DFT results

[GGA-PBE] Co-Cu compound CoCu [P-6m2]: magnetic moment = 0.85 Bohr magnetons per atom
[GGA-PBE] W-Mn-Zn compound WMnZn [Ama2]: crystal density = 12.64 g/cc, nearest-neighbor distance averaged over all atoms = 2.409 angstrom, lattice parameter along the a axis = 7.817 angstrom, unit-cell parameter b = 8.354 angstrom, lattice parameter c = 4.894 angstrom, average nearest-neighbor distance at the 16-coordinate W site = 2.864 angstrom